Simulation summary

compound  space group  case  theory  remark  result
Cd₃CoO₄  Pm3̄m  -  PET-OMat-S (machine-learned potential)  not the ground state  bulk modulus 137 GPa
NbTi₂C₃ (101̄0)  P3̄m1  slab thickness = 5.3 Å  DFT (r2SCAN)  -  density of states within about 0.2 eV of the Fermi level 0.284 states/eV per atom
Mg₁₄SiSb  P6̄m2  lithium dopant on a magnesium site (Li_Mg) (next to 10 Mg and 2 Sb), with 7.14% lithium  DFT (PBEsol)  doubtful: the average over energy may be far from the value at the Fermi level itself, and can even change the other way  density of states within about 0.4 eV of the Fermi level 0.375 states/eV per atom
ScAgAs₂  P4/nmm  -  DFT (r2SCAN)  -  formation energy -0.70 eV/atom
Mg₂CdN₂ (110)  I4/mmm  slab thickness = 8.8 Å  r2SCAN+rVV10  -  surface energy 0.80 J/m2
ordered ZnS₀.₅Se₀.₅  Pmm2  tellurium dopant on a sulfur site (Te_S) (site 1 of 3), 1 out of 6  hybrid DFT (HSE06)  doubtful: it includes the strain energy of another functional's geometry  substitution energy 0.90 eV
half-Heusler lithium magnesium nitride (110)  -  slab thickness = 8.8 Å  hybrid DFT (HSE06)  -  electron affinity 2.35 eV
Nb₂CSb  R3̄m  -  DFT (r2SCAN)  -  lattice constant a 3.349 Å; lattice constant c 20.03 Å
TlScO₂  Ima2  -  DFT (r2SCAN)  -  volume 18.1 Å³/atom
TiCu₂ (010)  Cmcm  slab thickness = 11.3 Å  hybrid DFT (HSE06)  -  density of states within about 0.4 eV of the Fermi level 0.404 states/eV per atom
Li₂SiS₃  Cmc2₁  -  hybrid DFT (HSE06)  -  hole mass (harmonic mean over directions) 1.135 m_e
Sr3GeO  Pnma  (001) surface, 3.5 Å film  DFT (r2SCAN)  -  ionization potential 2.54 eV
TaNbCrFe (110)  P4mm  slab thickness = 6.5 Å  hybrid DFT (HSE06)  -  magnetic moment 0.78 μB/atom
LaNi₂SnP (100)  P4/nmm  slab thickness = 4.3 Å  vdW-DF-cx  doubtful: it includes the strain energy of another functional's geometry  surface energy 1.38 J/m2
BeZn3S4  I-42m  (100) surface, 7.8 Å film  hybrid DFT (HSE06)  -  electron affinity 4.88 eV
Ti₄FeRh (110)  P4/mmm  slab thickness = 8.5 Å  HSE12+SOC  doubtful: it includes the strain energy of another functional's geometry  surface energy 2.44 J/m2